Calculated properties

Calculations on InMgS4SnTl (space group I222, #23) with r2SCAN+rVV10 (remark: doubtful: the cell and its end members may not have kept one structure) yield an energy of mixing from MgTl2SnS4 and MgIn2SnS4 in the I-42m structure of 1.757 meV/atom.